DFT results

HgGeSb2 [R3m]
functional: DFT-PBEsol
atomic volume: 31.7 Å^3/atom

Cu$_{2}$TlSe$_{2}$ [I4/mmm]
functional: PET-MAD-S 1.6 (machine-learned potential)
atomic volume: 21.2 Å^3/atom